Within optB88-vdW//rev-vdW-DF2, an adlayer of ScCp on Al/Sc-terminated Al3Sc(111) (cell cross-section 1.16 nm^2) (remark: not checked against measurements) is found to have an E_f per adsorbate at 0.9 nm⁻² (average, referenced to Sc(s), CH4(g) and H2(g)) of 3.52 eV, an E_f per adsorbate at 1.7 nm⁻² (average, referenced to Sc(s), CH4(g) and H2(g)) of 3.49 eV, an E_f per adsorbate at 2.6 nm⁻² (average, referenced to Sc(s), CH4(g) and H2(g)) of 3.48 eV, an E_f per adsorbate at 3.4 nm⁻² (average, referenced to Sc(s), CH4(g) and H2(g)) of 3.48 eV, an E_f per adsorbate at 4.3 nm⁻² (average, referenced to Sc(s), CH4(g) and H2(g)) of 3.79 eV and an E_f per adsorbate at 5.2 nm⁻² (average, referenced to Sc(s), CH4(g) and H2(g)) of 4.01 eV.
Within rev-vdW-DF2, an adlayer of NH on N-terminated ε-TaN(10-11) (1.12 nm² cell) (remark: not checked against measurements; the surface itself rearranges; a forced packing, past saturation) is found to have a ΔEf per adsorbate at 16.1 nm^-2 vs. NH3(g) and H2(g), mean of 0.54 eV and a ΔEf per adsorbate at 17.0 nm^-2 vs. NH3(g) and H2(g), mean of 0.65 eV.
Within RPBE//rev-vdW-DF2, an adlayer of atomic Mo on Mo/Si-terminated tetragonal MoSi2(110) (1.25 nm² cell) (remark: not checked against measurements) is found to have an integral formation energy per adsorbate at 0.8 nm⁻², Mo(s) reference of 1.81 eV and an integral formation energy per adsorbate at 16.8 nm⁻², Mo(s) reference of 0.66 eV.
Within optB88-vdW//rev-vdW-DF2, atomic F adlayer on Si-terminated Mo3Si(110) (cell cross-section 1.35 nm^2) (remark: not checked against measurements; the surface itself rearranges) is found to have an average formation energy per adsorbate at a coverage of 8.9 nm⁻², relative to gas-phase F2 of -3.78 eV, an average formation energy per adsorbate at a coverage of 11.8 nm⁻², relative to gas-phase F2 of -3.74 eV and an average formation energy per adsorbate at a coverage of 14.8 nm⁻², relative to gas-phase F2 of -3.69 eV.
NH2 adsorbed on Pt(111) (cell cross-section 1.29 nm^2) was studied in r2SCAN+rVV10//rev-vdW-DF2, where its ΔEf per adsorbate at 0.8 nm^-2 vs. NH3(g) and H2(g), mean equals -0.31 eV, its ΔEf per adsorbate at 3.1 nm^-2 vs. NH3(g) and H2(g), mean equals -0.19 eV, its ΔEf per adsorbate at 4.7 nm^-2 vs. NH3(g) and H2(g), mean equals -0.08 eV, its ΔEf per adsorbate at 6.2 nm^-2 vs. NH3(g) and H2(g), mean equals 0.03 eV, its ΔEf per adsorbate at 9.3 nm^-2 vs. NH3(g) and H2(g), mean equals 0.15 eV and its ΔEf per adsorbate at 10.9 nm^-2 vs. NH3(g) and H2(g), mean equals 0.21 eV.
an adlayer of RuCp on Ru(10-11) (cell cross-section 1.59 nm^2) was studied in optB88-vdW//rev-vdW-DF2 (remark: not checked against measurements), where its E_f per adsorbate at 4.4 nm⁻² (average, referenced to Ru(s), CH4(g) and H2(g)) equals 4.94 eV.
an adlayer of TaCp on Al-terminated Al3Ta(110) (1.4 nm² cell) was studied in r2SCAN+rVV10//rev-vdW-DF2 (remark: not checked against measurements; may be too high, as it was run without spin), where its E_f per adsorbate at 0.7 nm⁻² (average, referenced to Ta(s), CH4(g) and H2(g)) equals 5.60 eV, its E_f per adsorbate at 1.4 nm⁻² (average, referenced to Ta(s), CH4(g) and H2(g)) equals 5.19 eV, its E_f per adsorbate at 2.9 nm⁻² (average, referenced to Ta(s), CH4(g) and H2(g)) equals 5.26 eV and its E_f per adsorbate at 4.3 nm⁻² (average, referenced to Ta(s), CH4(g) and H2(g)) equals 5.68 eV.
an adlayer of CH3O on Si-terminated C49-TiSi2(021) (axes a < c < b) (1.36 nm² cell) was studied in optB88-vdW//rev-vdW-DF2 (remark: not checked against measurements; the surface itself rearranges; at best metastable in rev-vdW-DF2), where its integral formation energy per adsorbate at 11.8 nm⁻² coverage, vs. CH4(g), H2O(g) and H2(g) equals 0.29 eV.
an adlayer of atomic C on N/Ti-terminated TiN(100) (1.07 nm² cell) was studied in rev-vdW-DF2 (remark: not checked against measurements), where its ΔEf per adsorbate at 0.9 nm^-2 vs. CH4(g) and H2(g), mean equals 3.19 eV and its ΔEf per adsorbate at 3.7 nm^-2 vs. CH4(g) and H2(g), mean equals 3.26 eV.
an adlayer of atomic Nb on Si-terminated NbSi2(10-12) (1.53 nm² cell) was studied in r2SCAN+rVV10//rev-vdW-DF2 (remark: not checked against measurements; the surface itself rearranges; at best metastable in rev-vdW-DF2; may be far too high, as forms that rebuild the surface were set aside), where its integral formation energy per adsorbate at 16.9 nm⁻², Nb(s) reference equals 0.24 eV.
a layer of adsorbed C2H5C5H4 on a Ni(111) slab (cell cross-section 1.32 nm^2) was studied in r2SCAN+rVV10//rev-vdW-DF2 (remark: not checked against measurements; a forced packing, past saturation; its magnetic state may differ from rev-vdW-DF2's), where its ΔEf per adsorbate at 3.8 nm^-2 vs. CH4(g) and H2(g), mean equals 6.91 eV.
Within r2SCAN+rVV10//rev-vdW-DF2, CH adsorbed on Mo(110) (cell cross-section 1.12 nm^2) is found to have a ΔEf per adsorbate at 0.9 nm^-2 vs. CH4(g) and H2(g), mean of 0.16 eV, a ΔEf per adsorbate at 3.6 nm^-2 vs. CH4(g) and H2(g), mean of 0.08 eV, a ΔEf per adsorbate at 5.3 nm^-2 vs. CH4(g) and H2(g), mean of 0.33 eV, a ΔEf per adsorbate at 7.1 nm^-2 vs. CH4(g) and H2(g), mean of 0.43 eV, a ΔEf per adsorbate at 8.9 nm^-2 vs. CH4(g) and H2(g), mean of 0.58 eV and a ΔEf per adsorbate at 10.7 nm^-2 vs. CH4(g) and H2(g), mean of 0.72 eV.
Within optB88-vdW//rev-vdW-DF2, an overlayer of OH on Si-terminated CoSi2(111) (cell cross-section 1.12 nm^2) (remark: not checked against measurements; lies above a mixture of thinner and denser layers in rev-vdW-DF2) is found to have a ΔEf per adsorbate at 3.6 nm^-2 vs. H2O(g) and H2(g), mean of -0.95 eV.
CH3C adsorbed on Rh(211) (cell cross-section 1.07 nm^2) was studied in RPBE//rev-vdW-DF2 (remark: a forced packing, past saturation), where its ΔEf per adsorbate at 12.2 nm^-2 vs. CH4(g) and H2(g), mean equals 3.12 eV.
an adlayer of CH2CHCH2 on Ni-terminated δ-Ni2Si(100) (axes b < a < c) (1.05 nm² cell) was studied in RPBE//rev-vdW-DF2 (remark: not checked against measurements; the surface itself rearranges; a forced packing, past saturation), where its ΔEf per adsorbate at 8.6 nm^-2 vs. CH4(g) and H2(g), mean equals 4.97 eV.
NH adsorbed on Cu(111) (cell cross-section 0.9 nm^2) was studied in optB88-vdW//rev-vdW-DF2 (remark: at best metastable in rev-vdW-DF2; lies above a mixture of thinner and denser layers in rev-vdW-DF2; may be far too high, as forms that rebuild the surface were set aside), where its ΔEf per adsorbate at 12.2 nm^-2 vs. NH3(g) and H2(g), mean equals 1.69 eV.
an adlayer of atomic Cl on Si-terminated ZrSi2(021) (axes c < a < b) (0.92 nm² cell) was studied in r2SCAN+rVV10//rev-vdW-DF2 (remark: not checked against measurements; the surface itself rearranges; at best metastable in rev-vdW-DF2; may be far too high, as forms that rebuild the surface were set aside), where its average formation energy per adsorbate at a coverage of 12.0 nm⁻², relative to gas-phase Cl2 equals -1.93 eV.
a layer of N atoms adsorbed on Sc/Si-terminated ScSi(010) (lattice constants c < a < b) (cell cross-section 1.16 nm^2) was studied in r2SCAN+rVV10//rev-vdW-DF2 (remark: not checked against measurements; lies above a mixture of thinner and denser layers in rev-vdW-DF2), where its average formation energy per adsorbate at a coverage of 3.4 nm⁻², relative to gas-phase N2 equals -1.28 eV and its average formation energy per adsorbate at a coverage of 5.2 nm⁻², relative to gas-phase N2 equals -1.23 eV.
Within r2SCAN+rVV10//rev-vdW-DF2, an adlayer of NH on Ir(211) (1.09 nm² cell) is found to have a ΔEf per adsorbate at 14.6 nm^-2 vs. NH3(g) and H2(g), mean of 0.64 eV and a ΔEf per adsorbate at 16.4 nm^-2 vs. NH3(g) and H2(g), mean of 0.75 eV.
Within optB88-vdW//rev-vdW-DF2, atomic P adlayer on Si-terminated Mo5Si3(110) (cell cross-section 1.01 nm^2) (remark: not checked against measurements) is found to have a ΔEf per adsorbate at 15.9 nm^-2 vs. PH3(g) and H2(g), mean of -0.33 eV, a ΔEf per adsorbate at 16.9 nm^-2 vs. PH3(g) and H2(g), mean of -0.30 eV and a ΔEf per adsorbate at 17.9 nm^-2 vs. PH3(g) and H2(g), mean of -0.23 eV.
Cl-covered RuAl(110) surface with Al/Ru termination (atomic Cl adlayer) (cell cross-section 1.01 nm^2) was studied in RPBE//rev-vdW-DF2 (remark: not checked against measurements; a forced packing, past saturation), where its average formation energy per adsorbate at a coverage of 15.8 nm⁻², relative to gas-phase Cl2 equals -0.27 eV.
the Cp-covered TaSi2(10-12) surface terminated by Si (cell cross-section 1.53 nm^2) was studied in optB88-vdW//rev-vdW-DF2 (remark: not checked against measurements), where its ΔEf per adsorbate at 4.6 nm^-2 vs. CH4(g) and H2(g), mean equals 5.63 eV, its ΔEf per adsorbate at 5.2 nm^-2 vs. CH4(g) and H2(g), mean equals 5.81 eV and its ΔEf per adsorbate at 5.9 nm^-2 vs. CH4(g) and H2(g), mean equals 6.04 eV.
an overlayer of CN on Si-terminated NiSi2(111) (cell cross-section 1.15 nm^2) was studied in r2SCAN+rVV10//rev-vdW-DF2 (remark: not checked against measurements; the surface itself rearranges; may be far too high, as forms that rebuild the surface were set aside), where its integral formation energy per adsorbate at 15.6 nm⁻² coverage, vs. CH4(g), NH3(g) and H2(g) equals 3.32 eV.
Within optB88-vdW//rev-vdW-DF2, atomic C adlayer on Al-terminated Al3Ti(110) (cell cross-section 1.4 nm^2) (remark: not checked against measurements; the surface itself rearranges; lies above a mixture of thinner and denser layers in rev-vdW-DF2; may be far too high, as forms that rebuild the surface were set aside) is found to have a ΔEf per adsorbate at 8.6 nm^-2 vs. CH4(g) and H2(g), mean of 1.66 eV.